Zr6PtBi2 (space group No. 189)
functional: r2SCAN meta-GGA
D_calc: 9.40 g cm⁻³
signed distance to the hull of all other phases (positive above): -55 meV per atom
E_coh per atom: 5.54 eV/atom
density of states at the Fermi energy: 0.63 per eV per atom

LiIr2Zn2 (space group No. 166), wavelength: 517, thickness: 10
functional: r2SCAN+rVV10
mean absorption cross section per unit volume of a small sphere in water at wavelengths from 400 to 700 nm: 10.3 μm² per μm³
mean absorption cross section per unit volume of a small sphere in water at wavelengths from 700 to 1350 nm: 5.0 μm² per μm³
imaginary part of the interband dielectric function averaged over 800–2500 nm: 20.6